Within PET-OMAD-S (machine-learned potential), ordered Hf<sub>0.75</sub>Ti<sub>0.25</sub>P (P3m1, no. 156) (remark: without LO-TO splitting) is found to have a maximum zone-center phonon frequency (no LO-TO splitting) of 404 cm⁻¹.

Within DFT (LDA), Co<sub>5</sub>Ni (Cmmm, no. 65) (remark: doubtful: it includes the strain energy of another functional's geometry) is found to have a ΔE<sub>f</sub> of 0.02 eV atom⁻¹.

CZGeS (Cu2ZnGeS4) (P1, No. 1) was studied in hybrid DFT (HSE06), where its total energy with respect to the I-42m-ordered phase equals 5.907 meV atom⁻¹.

Within PET-OMAD-S (machine-learned potential), Mg<sub>2</sub>Ni<sub>2</sub>Si<sub>3</sub> (C2/m, no. 12) (+2% [100] uniaxial strain) is found to have a volume of 14.1 Å^3/atom.

Within PBEsol+DMFT, VSn (P6/mmm, no. 191) (-1% equibiaxial strain in (10-10)) is found to have a largest screened d-shell local moment in the paramagnetic phase of 0.484 μB, a largest unscreened (instantaneous) d-shell local moment of 1.977 μB and a mass enhancement m*/m of 1.539.

Within hybrid DFT (HSE06), Ag<sub>3</sub>POS<sub>3</sub> (Cm, no. 8) is found to have a calculated minimum direct band gap of 2.640 eV.

C2H9N4O4P (Cc) (at 3 GPa) was studied in r2SCAN+D3(BJ) (remark: doubtful), where its electron effective mass equals 3.82 m_e.

TeP2O6F2 (P-3) (+1% biaxial strain in the (0001) plane) was studied in HSE12s, where its calculated band gap equals 5.16 eV.

Within optB86b-vdW, LaIr2In2 (I4/mmm) is found to have an average DOS within approximately ±0.2 eV of the Fermi level of 0.545 states/eV per atom.

Within hybrid DFT (HSE06), Rb<sub>2</sub>GeBr<sub>3</sub>Cl<sub>2</sub>I (Cm, no. 8) (ordered Cm structure with 60% unlike-atom pairs) is found to have a calculated band gap of 1.61 eV.

BaAg<sub>2</sub>As<sub>2</sub> (I4/mmm, no. 139) (-0.8% [001] uniaxial strain) was studied in DFT (r2SCAN), where its average DOS within approximately ±0.2 eV of the Fermi level equals 0.329 states/eV per atom, its E<sub>strain</sub> equals 0.243 meV atom⁻¹ and its uniaxial stress (tension positive) equals -0.433 GPa.

BaPb2P2O8 (R3m) was studied in HSEsol, where its calculated minimum direct band gap equals 5.013 eV.